First-principles data

HSE06 hybrid DFT predicts that the Fe_{Si} defect in zinc-blende GeSi (F4̄3m) (an ordered alloy, charge -2, spin 2, about Td symmetry, nucleus: Ge with 4 Si at 2.39 to 2.40 Å, 6.06 Å from the atom with the most spin, mean of 12 alike) has a spin-up minus spin-down electron count in the atom's Voronoi cell of 0.014 electrons, an atomic s spin population ρ_s (PAW sphere) of 0.001 electrons and a p contribution to the site's PAW-sphere spin magnetisation of 0.009 electrons.
HSE06 hybrid DFT gives the Nb_{Hf}–Oᵢ complex in monoclinic HfO₂ (charge -2, spin 1/2, about C1 symmetry, nucleus: Nb with 8 O at 2.03 to 2.37 Å, part of the defect and with the most spin) a spin-up minus spin-down electron count in the atom's Voronoi cell of 0.786 electrons, an atomic s spin population ρ_s (PAW sphere) of 0.006 electrons, a p contribution to the site's PAW-sphere spin magnetisation of 0.006 electrons and an atomic d spin population ρ_d (PAW sphere) of 0.765 electrons.
DD-PBE0 on HSE06 geometries predicts that Ge on La's site next to Ge on La's site in hexagonal La2O3 (P-3m1) (charge -1, spin 1/2, about C1 symmetry, nucleus: La with 7 O at 2.30 to 2.93 Å, 3.82 Å from the atom with the most spin) (remark: this charge is never the stable one) has a spin-up minus spin-down electron count in the atom's Voronoi cell of 0.007 electrons.
r²SCAN on HSE06 geometries gives the F_{O}–Mg_{Hf} complex in HfO₄Zr (Pc) (polar orthorhombic phase, Hf and Zr in alternate (001) planes, charge 0, spin 1/2, on the O site with 1 Hf and 2 Zr at a mean 2.11 Å, about C1 symmetry, nucleus: Hf with 7 O at 2.02 to 2.26 Å, 2.26 Å from the atom with the most spin) (remark: this charge is never the stable one) a spin-up minus spin-down electron count in the atom's Voronoi cell of -0.012 electrons.
PBEsol on HSE06 geometries predicts that the B_{Si}–Si_{Hf} complex in hafnon (HfO₄Si) (charge 0, spin 1/2, about C1 symmetry, nucleus: Si with 4 O at 1.57 to 1.67 Å, 3.25 Å from the atom with the most spin) (remark: a lower, rearranged state exists) has a spin-up minus spin-down electron count in the atom's Voronoi cell of 0.001 electrons.
PBEsol on HSE06 geometries predicts that the O_{N}–Si_{N} complex in beta-N₄Si₃ (charge -1, spin 1/2, on the N site with 3 Si at a mean 1.74 Å and the N site with 3 Si at a mean 1.74 Å, about C1 symmetry, nucleus: Si with 3 N at 1.74 to 1.78 Å and 1 Si at 2.19 Å, 4.72 Å from the atom with the most spin) has a spin-up minus spin-down electron count in the atom's Voronoi cell of 0.119 electrons.
PBEsol on HSE06 geometries gives the Tc_{In} defect in bixbyite In₂O₃ (charge +1, spin 3/2, on the In site with 6 O at a mean 2.18 Å, about S6 symmetry, nucleus: Tc with 6 O at 2.04 Å, part of the defect and with the most spin) a spin-up minus spin-down electron count in the atom's Voronoi cell of 2.243 electrons.
DD-PBE0 on HSE06 geometries gives the Hf_{Al}–Ti_{Al} complex in w-AlN (charge +1, spin 1/2, about Cs symmetry, nucleus: Hf with 5 N at 2.01 to 2.90 Å, part of the defect, 3.15 Å from the atom with the most spin) a spin-up minus spin-down electron count in the atom's Voronoi cell of 0.030 electrons.
PBEsol on HSE06 geometries gives the Be_{Si}–N_{C} complex in 4H-CSi (P6₃mc) (4H polytype, charge 0, spin 1/2, on the hexagonal site of C and the hexagonal site of Si, about Cs symmetry, nucleus: Si with 4 C at 1.86 to 1.89 Å, 1.86 Å from the atom with the most spin) a spin-up minus spin-down electron count in the atom's Voronoi cell of 0.005 electrons.
r²SCAN on HSE06 geometries gives the In_{Sn} defect in rutile O₂Sn (P4₂/mnm) (charge 0, spin 1/2, about Cs symmetry, nucleus: Sn with 6 O at 2.06 to 2.08 Å, 3.69 Å from the atom with the most spin) a spin-up minus spin-down electron count in the atom's Voronoi cell of -0.001 electrons.
PBEsol on HSE06 geometries gives Al on Ge's site next to Si on Ge's site in α-quartz GeO2 (P3121) (charge +1, spin 1, about C1 symmetry, nucleus: Si with 4 O at 1.60 to 1.70 Å, part of the defect, 4.53 Å from the atom with the most spin) a spin-up minus spin-down electron count in the atom's Voronoi cell of -0.010 electrons.
r²SCAN on HSE06 geometries predicts that Tc on C's site in C (Fd-3m) (charge +1, spin 1, about Td symmetry, nucleus: C with 4 C at 1.52 to 1.55 Å, 3.93 Å from the atom with the most spin, mean of 12 alike) has a spin-up minus spin-down electron count in the atom's Voronoi cell of 0.004 electrons.
PBEsol on HSE06 geometries predicts that La on Zr's site next to Y on Zr's site in ZrSiO4 (I41/amd) (charge 0, spin 1, about C1 symmetry, nucleus: La with 8 O at 2.30 to 2.48 Å, part of the defect, 4.85 Å from the atom with the most spin) (remark: the defect's images may have set the spin's place) has a spin-up minus spin-down electron count in the atom's Voronoi cell of 0.023 electrons.
r²SCAN on HSE06 geometries gives C on O's site next to Mg on Zr's site in monoclinic ZrO2 (P21/c) (charge -1, spin 1/2, on the O site with 3 Zr at a mean 2.09 Å, about C1 symmetry, nucleus: C with 1 O at 1.40 Å, 3 Zr at 2.27 to 2.61 Å and 1 Mg at 2.50 Å, part of the defect and with the most spin) (remark: this charge is never the stable one) a spin-up minus spin-down electron count in the atom's Voronoi cell of 0.594 electrons.
r²SCAN on HSE06 geometries predicts that the Tc_{Si} defect in low quartz (O₂Si) (charge -1, spin 2, about C2 symmetry, nucleus: Si with 4 O at 1.57 to 1.63 Å, 3.29 Å from the atom with the most spin, mean of 2 alike) has a spin-up minus spin-down electron count in the atom's Voronoi cell of 0.015 electrons.
HSE06 hybrid DFT gives the Ir_{Al} defect in α-Al₂O₃ (R3̄c) (charge -2, spin 1, about C3 symmetry, nucleus: Ir with 6 O at 2.13 to 2.32 Å, part of the defect and with the most spin) (remark: this charge is never the stable one) a spin-up minus spin-down electron count in the atom's Voronoi cell of 1.542 electrons, an atomic s spin population ρ_s (PAW sphere) of 0.032 electrons, a p contribution to the site's PAW-sphere spin magnetisation of 0.012 electrons, an atomic d spin population ρ_d (PAW sphere) of 1.538 electrons and a f-orbital spin population in the atom's PAW sphere of 0.001 electrons.
r²SCAN on HSE06 geometries predicts that the N_{As}–Sn_{Ga} complex in zinc-blende AsGa (charge 0, spin 1/2, about C3v symmetry, nucleus: Ga with 4 As at 2.45 to 2.47 Å, 5.95 Å from the atom with the most spin, mean of 3 alike) (remark: a mean over unlike nuclei or directions) has a spin-up minus spin-down electron count in the atom's Voronoi cell of 0.006 electrons.
DD-PBE0 on HSE06 geometries gives the W_{Si} defect in diamond cubic Si (Fd3̄m) (charge -1, spin 1/2, about D2d symmetry, nucleus: W with 4 Si at 2.41 Å, part of the defect and with the most spin) a spin-up minus spin-down electron count in the atom's Voronoi cell of 0.815 electrons.
HSE06 hybrid DFT gives the Si_{Ga}–Vac_{Ga} complex in cubic GaP (charge -1, spin 1/2, about C1 symmetry, nucleus: P with 3 Ga at 2.32 to 2.34 Å, 3.6 Å from the atom with the most spin) a spin-up minus spin-down electron count in the atom's Voronoi cell of 0.065 electrons, an atomic s spin population ρ_s (PAW sphere) of 0.008 electrons, a p contribution to the site's PAW-sphere spin magnetisation of 0.034 electrons and an atomic d spin population ρ_d (PAW sphere) of 0.001 electrons.
HSE06 hybrid DFT gives the In_{P} defect in ZB InP (charge +3, spin 1/2, about Cs symmetry, nucleus: P with 4 In at 2.56 to 2.60 Å, 3.31 Å from the atom with the most spin, mean of 2 alike) (remark: this charge is never the stable one) a spin-up minus spin-down electron count in the atom's Voronoi cell of 0.079 electrons, an atomic s spin population ρ_s (PAW sphere) of 0.006 electrons, a p contribution to the site's PAW-sphere spin magnetisation of 0.040 electrons and an atomic d spin population ρ_d (PAW sphere) of 0.001 electrons.
HSE06 hybrid DFT gives vanadium at the magnesium position in rock-salt MgO (charge +1, spin 1, about D4h symmetry, nucleus: V with 6 O at 2.02 to 2.08 Å, part of the defect and with the most spin) a spin-up minus spin-down electron count in the atom's Voronoi cell of 1.850 electrons, an atomic s spin population ρ_s (PAW sphere) of 0.011 electrons, a p contribution to the site's PAW-sphere spin magnetisation of 0.014 electrons and an atomic d spin population ρ_d (PAW sphere) of 1.814 electrons.
r²SCAN on HSE06 geometries gives the Mn_{B} defect in c-BN (charge 0, spin 2, about D2d symmetry, nucleus: B with 4 N at 1.54 to 1.58 Å, 2.6 Å from the atom with the most spin, mean of 8 alike) (remark: the ground state is unsure) a spin-up minus spin-down electron count in the atom's Voronoi cell of 0.015 electrons.
r²SCAN on HSE06 geometries predicts that the C_{Ge}–N_{Ge} complex in diamond-cubic Ge (at the measured lattice, charge 0, spin 1/2, about C3v symmetry, nucleus: Ge with 4 Ge at 2.45 Å, 5.78 Å from the atom with the most spin, mean of 3 alike) has a spin-up minus spin-down electron count in the atom's Voronoi cell of 0.015 electrons.
HSE06 hybrid DFT predicts that N on O's site next to a vacancy of O in cubic Y2O3 (Ia-3) (charge +2, spin 1/2, about C1 symmetry, nucleus: Y with 5 O at 2.22 to 2.34 Å and 1 N at 2.39 Å, 2.39 Å from the atom with the most spin) has a spin-up minus spin-down electron count in the atom's Voronoi cell of -0.002 electrons, an atomic s spin population ρ_s (PAW sphere) of -0.001 electrons, a p contribution to the site's PAW-sphere spin magnetisation of -0.001 electrons, an atomic d spin population ρ_d (PAW sphere) of -0.002 electrons and a f-orbital spin population in the atom's PAW sphere of 0.002 electrons.